Computed values

When the neutral V_Al defect (4-fold site) in a sheet of Al2CuS4 (28-atom cell, from the pure elements) is calculated with DFT-PBEsol, the energy of formation is 2.8 eV.
We ran DFT-PBEsol on monoclinic PdCoGeSi (001) (space group P21) (14.1 Å film) and found that its surface energy σ is 1.1 J/m^2.
We ran WC on Sb substituting for Ge (site 3 of 4) in Pt2GeSi (space group Pm) (25% Sb) and found that its density of electronic states g(E) within roughly 0.4 eV on either side of the Fermi level is 0.303 states/eV per atom.
We ran DFT-PBEsol on substitutional vanadium on the Nb site in trigonal Nb2TaC3 (space group P-3m1) (1 in 8) and found that its a is 3.131 Å, its cell length c is 7.657 Å, its average bond length at the dopant site (6 nearest neighbors) is 2.174 Å and its atomic volume change ΔΩ/Ω0 is -1.440 %.
We ran SevenNet-l3i5 (machine-learned potential) on monoclinic InAlGa2Li4O8 (space group C2) and found that its G_VRH is 35.18 GPa, its VRH Young's modulus is 91.63 GPa, its highest zone-center phonon frequency of the computed cell is 732.6 cm⁻¹ and its alloy formation enthalpy from the C2221 parent compounds Li2GaAlO4 and Li2GaInO4 is 10.55 meV per atom.
We ran DFT-PBE on orthorhombic Pt2TiZrSi2 (space group Pmn21) and found that its bulk modulus is 186 GPa.
We ran hybrid DFT (HSE06) on orthorhombic ZnCd2S2Se (100) (space group Imm2) (8.1 Å film) and found that its ionisation energy is 6.6 eV.
When In2Al2PAs3 (space group Amm2) is calculated with DFT-PBEsol, the mass density is 4.533 g/cm³, the mean distance to the closest neighbouring atom is 2.472 Å, the a is 4.126 Å, the unit-cell edge length b is 8.225 Å, the cell length c is 11.64 Å and the average distance from In to its 4 nearest neighbors is 2.595 Å.
We ran DFT (LDA) on orthorhombic Mn3S2Se (010) (space group Immm) (9.8 Å film) and found that its spin polarisation near the Fermi level is -23.47 % and its highest spin moment of any atom is 3.535 Bohr magnetons.
When the (11-20) surface of MgZr (space group R-3m) (6.1 Å film) is calculated with DFT (r2SCAN), the surface energy σ is 1.4 J/m^2.
When wurtzite InN (11-20) (5.4 Å film) is calculated with DFT-PBEsol, the ionisation energy is 5.3 eV.
When cubic AlN (space group F-43m) is calculated with DFT (r2SCAN), the calculated energy gap is 3.9 eV. Experimentally, it has a band gap of 5.34 eV (zinc blende, indirect).